At the a learned potential, harmonic, on a structure that the potential relaxed and DFT didn't level, NaRbSiO$_{3}$ (P2$_{1}$) shows a lowest zone-center optical phonon frequency (MLIP, imaginary shown as negative) of 63 cm-1, a highest Γ-point phonon frequency without LO-TO splitting (machine-learning potential) of 1038 cm-1, a MLIP-predicted frequency of the softest cell-doubling mode (negative for an unstable mode) of -26 cm-1, a frequency of the most unstable phonon mode with a machine-learned interatomic potential (negative, or 0 if all modes are stable) of -26 cm-1 and a highest phonon frequency from a machine-learned interatomic potential of 1111 cm-1.
At the r2SCAN+rVV10 level, Sn$_{5}$Au$_{4}$ (R3m) shows a fraction of incident solar radiation absorbed by a flat surface of 19 %, a quasi-static Q$_{LSPR}$ (−ε$_{1}$/ε$_{2}$) at 633 nm of 1.15, a R(633 nm) of 80 %, a luminous transmittance in daylight (10 nm film) of 16 %, a reflectance contrast between polarisations at 633 nm of 2 points and an avg. imaginary dielectric constant from band-to-band transitions (800–2500 nm) of 61.8.
At the r2SCAN, from the Fermi surface level, Au$_{2}$LaK$_{2}$Se$_{2}$ (R$\bar{3}$m) shows an average Drude plasma frequency of 2.66 eV.
According to HSE06 hybrid DFT, LuGeF$_{7}$ (P2$_{1}$) has a theoretical E$_{g}$ (direct) of 8.28 eV.